## gaseous CH3CHCHN(CH3)CH3, N2 bath gas at 100 Pa, reactant at 10 Pa
unimolecular rate theory on PBE0-D3(BJ) results
remark: the same calculation in ωB97M-V missed its lab check on main-group rates; faster routes may be missing
upper-limit log10 k_tot (k_tot in s⁻¹), single-step unimolecular dissociation, all channels, 100 °C: -18.3
upper-limit log10 k_tot (k_tot in s⁻¹), single-step unimolecular dissociation, all channels, 200 °C: -10.4
upper-limit log10 k_tot (k_tot in s⁻¹), single-step unimolecular dissociation, all channels, 300 °C: -5.3
upper-limit log10 k_tot (k_tot in s⁻¹), single-step unimolecular dissociation, all channels, 400 °C: -1.7
T(k_tot,upper = 0.01 s⁻¹) for one-step unimolecular decomposition: 390 °C

## InGaZnO4 in P2/m, O(i)-Hf(In), Ga and Zn ordered in rows, charge +2, spin 1/2, on the In site with 6 O at a mean 2.19 Å, about Cs symmetry, nucleus: O with 1 O at 1.32 Å and 2 In at 2.26 to 2.27 Å, part of the defect, 1.32 Å from the atom with the most spin
DD-PBE0 on HSE06 geometries results
isotropic hyperfine parameter a for ¹⁷O: -31.2 MHz
¹⁷O dipolar hyperfine coupling T (A∥ = a_iso + 2T): -70.2 MHz
quadrupolar coupling constant χ of oxygen-17: 15.4 MHz
spin-up minus spin-down electron count in the atom's Voronoi cell: 0.385 electrons

## product-side complex on the gas-phase pathway from WCl5 + Si(NH2)4 to W(NH2)Cl4 + SiCl(NH2)3, doublet; second reactant: a molecular model of an amino group; surface modeled: silicon nitride
ωB97X-D3(BJ) results
entropy minus the summed entropies of the isolated reactants, all at 1 bar and 298 K: -171.2 J/(mol K)
d(W–N) of the additional bond between the reactants: 2.27 Å
MBO(W–N) for the additional bond between reactants 1 and 2: 0.48
Hirshfeld fragment charge (first reactant): -0.32 e
sum of atomic spin populations over the first reactant: 0.99

## zinc-blende GaP in F-43m, O(P), charge 0, spin 1/2, about C3v symmetry, nucleus: Ga with 1 O at 2.00 Å and 3 P at 2.36 to 2.40 Å, 3.74 Å from the atom with the most spin, mean of 3 alike
HSE06 results
remark: the isotropic part lacks core polarization
Fermi contact term for ⁶⁹Ga: 52.9 MHz
⁶⁹Ga anisotropic hyperfine parameter b (A∥ = a + 2b): 5.70 MHz

## reaction Ta(N(CH3)2)(NH2)* + H* → Ta(NH2)* + HN(CH3)2* on N-terminated ε-TaN(10-11)
harmonic transition-state theory on RPBE//rev-vdW-DF2 results
common logarithm of the rate constant of the forward reaction in s⁻¹ per site, at 200 °C and unit coverages: -10.8
common logarithm of the rate constant of the forward reaction in s⁻¹ per site, at 300 °C and unit coverages: -6.6
common logarithm of the rate constant of the forward reaction in s⁻¹ per site, at 400 °C and unit coverages: -3.6
common logarithm of the rate constant of the back reaction in s⁻¹ per site, at 300 °C and unit coverages: 1.8

## diamond-cubic Ge in Fd-3m, Pd on Ge's site, neutral
r2SCAN results
remark: rough, as its electronic state depends on the k-points; rough, as its distortion may be an artifact of one k-point
Pd off-site displacement Δr: 0.13 Å

## zinc-blende GeSi in F-43m, Nb on Si's site, ordered model, charge -1, 2 unpaired electrons
r2SCAN results
Nb self-force constant (same in all directions): 14.1 eV/Å²

## an isolated pair of neutral Fe and Nb atoms, lowest electronic state found, spin-unrestricted
scalar-relativistic r²SCAN results
twice the total spin projection (2S_z) at 0.25 Å: 1
twice the total spin projection (2S_z) at 0.3 Å: 1
twice the total spin projection (2S_z) at 0.35 Å: 1
twice the total spin projection (2S_z) at 0.4 Å: 1
twice the total spin projection (2S_z) at 0.45 Å: 1
twice the total spin projection (2S_z) at 0.5 Å: 1

## N on O's site in amorphous In-Ga-Zn oxide (In:Ga:Zn = 10:1:1), at an O site originally bonded to Zn at 2.03 Å, In at 2.13 Å, In at 2.16 Å, In at 2.37 Å, Fermi level at the conduction band minimum, against ½N2 and ½O2
HISS results
remark: a learned potential made the glass; not checked against measurements, and a related check on crystals missed; a single hole may be bound too weakly; one site in one model
ΔE_f (charge 0): 4.64 eV

## the reaction Co(CH3N(CH3)CH2CHN(CH3)CH3)* → Co* + CH3N(CH3)CH2CHN(CH3)CH3* on Si-terminated CoSi2(111)
r²SCAN+rVV10//rev-vdW-DF2 results
remark: this method puts whole depositions too far uphill
reaction energy at infinite separation of the adsorbed species: -0.11 eV

## amorphous HfO2 on amorphous Al2O3, O atom (bonded to 2 Hf at 2.01 to 2.12 Å and 1 Al at 2.04 Å; 2.3 Å from the defect's centre; 1.0 Å into the amorphous HfO2 from the interface) at an O vacancy (charge 0; 1.0 Å into the amorphous Al2O3 from the interface) in a stack
HSE06 results
remark: one small model of the interface
oxygen partial atomic charge (IAO scheme, ground state): -0.81 e

## gas-phase dissociative ionization e⁻ + GaH(NMe2)2 → Ga(NMe2)2 + H⁺ + 2 e⁻
B2GP-PLYP-D3(BJ)//ωB97X-D3(BJ) results
remark: not checked against measurements
thermochemical reaction threshold ΔE(0 K): 17.00 eV

## electron-attachment-induced cleavage of vapor-phase SiH3Cl into neutral SiH3 and the atomic chlorine anion
CCSD(T)//ωB97X-D3(BJ) results
remark: not checked against measurements
thermochemical reaction threshold ΔE(0 K): 1.08 eV

## gas-phase dissociative ionization e⁻ + Mg(NEtMe)(OH) → Mg(NEtMe)⁺ (rearranged) + OH + 2 e⁻
CCSD(T)//ωB97X-D3(BJ) results
remark: not checked against measurements
thermochemical reaction threshold ΔE(0 K): 11.38 eV

## a stack of amorphous HfO2 between W(110) electrodes with 6.2 more O per nm², interface 2
LAK results
remark: one small model of the interface; the same calculation in HSE06 failed its lab check
electron injection barrier from the gate Fermi level into the oxide conduction band: 1.02 eV

## pair of neutral F and Cr atoms in vacuum, lowest electronic state found, classical scattering, repulsive part of the potential, vs. center-of-mass energy
scalar-relativistic PBE0 results
remark: not checked against measurements
diffusion cross section at 100 eV: 2.18 Å²
diffusion cross section at 300 eV: 1.24 Å²
diffusion cross section at 1000 eV: 0.618 Å²
diffusion cross section at 3000 eV: 0.266 Å²

## alpha-GaN, W(i), spin-polarized, total moment 0 μB at charge state +6 and 1 μB at charge state +5, not the lowest-energy structure but a metastable one at charge state +5
DD-r²SCAN results
remark: the same atoms are lower as another defect; an unsure charge correction
(+6/+5) CTL above the VBM: 0.49 eV
(+6/+5) CTL below the CBM: 3.20 eV

## gaseous IrI, name: iridium monoiodide
PBE0-D3(BJ)//ωB97X-D3(BJ) results
remark: not checked against measurements; a ground state's spin is unsure; probably a little low, as the bonds to iodine come out too short
vertical detachment energy of the anion: 2.12 eV

## amorphous In-Ga-Zn oxide (In:Ga:Zn = 2:1:1), O atom (bonded to 2 Ga and 2 Zn; 3.71 Å from the defect) at interstitial H (charge -1; as H on metal; nearest metals Zn at 1.7 Å, Zn at 1.8 Å, In at 2.1 Å, In at 3.1 Å and In at 3.3 Å)
LAK on r²SCAN geometries results
remark: such values missed their lab check; a learned potential made the glass; usually not the lowest form at this charge; the sign means little, as η is near 1
¹⁷O C_Q: -2.63 MHz

## wurtzite CoO(0001) with 5.7 bridging OH per nm² (a model of cobalt's native oxide), reaction OH* + BuSH → SBu* + H2O (BuSH = butanethiol), 1.40 nm² cell, gas at 10 Pa
transition-state theory on rev-vdW-DF2//r²SCAN+rVV10 results
remark: this method missed its lab check on sticking probabilities; includes a rearrangement of the surface; this method nearly closes the oxide's gap
Arrhenius activation energy E_a with the adsorbed state as initial state, T = 250 °C: 0.14 eV
log k (base 10, k in s⁻¹) for the surface reaction from the adsorbed state at 250 °C: 11.2

## O vacancy near the interface of a HfO2 and SiO2 bilayer on Si(001), HfO2 outermost, 2.7 Å into the amorphous SiO2 from interface 2, the first interface of SiO2 with HfO2, at a site bonded to 2 Si, Fermi level at the VBM of Si, against O2 molecules
HSE06 results
remark: one site in one model; not converged with the cell's size; not checked against measurements
ΔE_f, charge state +2: 5.30 eV

## single Ru impurity atom in H-free SiOC glass with 9% C, total charge +3, E_F halfway between the band edges, sample mean over cells with the metal at each cell's lowest-energy site
PBEsol on r²SCAN geometries results
remark: not checked against measurements; the glass is a bond-switching model
solution energy with respect to elemental bulk Ru: 8.89 eV
solution energy referenced to the isolated Ru atom: 1.13 eV

## B-Ta2O5 in C2/c, Pt on Ta's site
HSE06 results
remark: the carriers may be the host's own; a charge may not be stable; a further charge may be stable
maximum stable charge state, q_max: 3 e

## Si2N2O in Cmc2_1, Sb(Si), ground-state configuration in each charge state
HSE06 results
remark: not checked against measurements
hydrostatic strain-induced shift in formation energy for charge state q = +1 at ΔV/V = -1.5%, with E_F at the valence band maximum: 82 meV
hydrostatic strain-induced shift in formation energy for charge state q = +1 at ΔV/V = +1.5%, with E_F at the valence band maximum: -108 meV
ΔE_form (-2% biaxial strain, (001) plane, q = +1, E_F at VBM): 110 meV
ΔE_form (+2% biaxial strain, (001) plane, q = +1, E_F at VBM): -310 meV
change in defect formation energy at -1% strain under uniaxial stress along [100], charge state +1, Fermi level at the VBM: 32 meV
change in defect formation energy at +1% strain under uniaxial stress along [100], charge state +1, Fermi level at the VBM: -39 meV

## tungstenite (WS2) in P6_3/mmc, La(W), at the chemical-potential limit giving the lowest formation energy, Δμ(La) = -5.71 eV, Δμ(W) = -1.92 eV (elemental references)
r²SCAN+rVV10 with HSE06 band edges results
remark: not checked against measurements
formation energy E_f of the defect with charge -3 for a Fermi level at the top of the valence band: 8.72 eV

## polar o-HfO2 with 12.5% of the cations replaced by Ti, (001) film, 0% biaxial strain, Hf28Ti4O64 SQS cell, single domain, axis 1 = long axis, axis 3 ∥ P (fluorite reference)
r²SCAN+rVV10 results
remark: not checked against measurements
C44: 92 GPa
C55: 86 GPa
C66: 133 GPa

## the aqueous cleavage of the Ga-Sb bond of GaCl2(H2O)-SbH2 (a cluster model of GaSb) by HCl, 3 further explicit waters, etchant at 1 mol/L, its parts already together, a path on which the metal first binds the new group
ωB97M-V/SMD//B3LYP-D4 results
remark: this method missed its lab check; includes the metal's uptake of water; the metal may hold too few waters
free energy of the pre-reaction complex with respect to the isolated reactants at 25 °C: 8.1 kJ/mol
free energy of TS1 (forming Ga-Cl, breaking Ga-O) relative to isolated reactants at 25 °C: 37.1 kJ/mol
ΔG of the first intermediate (bond unbroken, new non-aqua ligand on the metal) vs. separated reactants at 25 °C: -12.1 kJ/mol
G(TS2) − G(separated reactants) for H transfer at 25 °C: 58.3 kJ/mol
ΔG(IM2) relative to isolated reactants (bond unbroken, new metal-bound group other than H₂O, T = 25 °C): 26.0 kJ/mol
G(TS3, Ga-Sb breaking) − ΣG(isolated reactants) at 25 °C: 41.8 kJ/mol

## methylated amorphous SiO2 (a model of SiOCH), with 2.8 Si-CH3 and 1.4 OH per nm², reaction [CH3O3S]* + Ru(tmm)(CO)3 → [CH3O3S]Ru(tmm)(CO)2* + CO (Ru(tmm)(CO)3 = tricarbonyl(trimethylenemethane)ruthenium) at a full inhibitor layer of methanesulfonic acid (bound by MeSO3H + OH* → CH3SO3* + H2O; 0.7 per nm²), 1.45 nm² cell, gas at 10 Pa
transition-state theory on HSE06-D3(BJ)//r²SCAN+rVV10 results
remark: not checked against measurements; an unconfirmed saddle; one patch of a glass that a learned potential made; the slab may have a lower form; with estimated vibrations
log k (base 10, k in s⁻¹) for the surface reaction from the adsorbed state at 250 °C: -5.6

## BPSG oxide with atomic ratios B/Si = 3/14 and P/Si = 2/14 (simulation cell Si28B6P4O75), one Cl2 molecule, most favorable site in one cell, center to nearest glass atom 2.73 Å before insertion, shortest contact after insertion 2.93 Å for Cl–O
r²SCAN on r²SCAN+rVV10 geometries results
remark: not checked against measurements; the glass is a bond-switching model
ΔE_sol (free gas → dissolved state, negative if exothermic): 0.01 eV

## monoclinic ZrO2 in P2_1/c, Cu(Zr), charge -2, spin 1/2, about C1 symmetry, nucleus: O with 1 Cu at 1.96 Å and 3 Zr at 2.13 to 2.25 Å, 1.96 Å from the atom with the most spin
HSE06 results
isotropic hyperfine parameter a for ¹⁷O: -33.6 MHz
¹⁷O dipolar hyperfine coupling T (A∥ = a_iso + 2T): -8.52 MHz
quadrupolar coupling constant χ of oxygen-17: -1.43 MHz
η: 0.33
spin-up minus spin-down electron count in the atom's Voronoi cell: 0.045 electrons
l = 0 projected spin population in the atom's PAW sphere: 0.004 electrons

## a (110) superlattice of rutile TiO2 and SiO2, 1 and 1 cation planes in turn, stress-free, space group Pmm2
r²SCAN+rVV10 results
remark: not checked against measurements
effective number of nearest neighbors around Si: 5.9
Δr_max(Si) from the ideal site: 0.01 Å
Δr_max(O) from the ideal site: 0.11 Å

## the gas-phase ion-pair formation e⁻ + WCl5(NHMe) → WCl4(NHMe)⁺ + Cl⁻ + e⁻
PBE0-D3(BJ)//ωB97X-D3(BJ) results
remark: not checked against measurements
thermochemical reaction threshold ΔE(0 K): 6.64 eV